Calculated properties

formula	space group	method	result
CrP3O9	C2/c	hybrid DFT (HSE06)	sizes of the largest moments within atomic spheres (Cr) 2.44 μB
Fe3Co3Si2	R3m	DFT (r2SCAN)	nearest neighbours (Co–Si) 2.40 Å; nearest neighbours (Fe–Co) 2.40 Å; nearest neighbours (Fe–Fe) 2.40 Å; nearest neighbours (Fe–Si) 2.40 Å
Zr3Rh4	R-3	DFT (r2SCAN)	elastic constant (C11) 248 GPa; elastic constant (C12) 156 GPa; elastic constant (C13) 135 GPa; elastic constant (C33) 276 GPa; elastic constant (C44) 7.9 GPa; elastic constant (C14) -1.1 GPa
SnP4	P21/c	DFT (r2SCAN)	absorption of a small sphere in water (400 to 700 nm) 10 μm²/μm³; absorption of a small sphere in water (700 to 1350 nm) 3.7 μm²/μm³